First-principles data

Compound	Symmetry	System	Theory	Result
V6RhGa	Pm-3	-	PET-OMAD-S (machine-learned potential)	volume 13.1 Å³ per atom
Ta2Ru3IrCo2	Pmm2	-	OFR2	density of states within about 0.2 eV of the Fermi level 0.973 states/eV per atom
W2IrPtNi2	P4mm	-	PET-OMat-S (machine-learned potential)	formation energy -0.04 eV per atom
Ga4As3Bi	P-43m	+1.5% shear strain between [001] and [110]	r²SCAN	computed band gap 0.00 eV
BaAuCu2	R-3m	-	HSE06	bulk modulus 50 GPa
Rb2Ag2ZrSe4	C222	-	PET-MAD-S 1.6 (machine-learned potential)	volume 30.3 Å³ per atom
Li6UO6	R-3m	uniaxial strain ∥ [1-100]: +3%, transverse dimensions constant	PBEsol	computed band gap 2.17 eV
Cs2KHTe2O8	C2/m	-	GW (G0W0@HSE06)	computed band gap 6.69 eV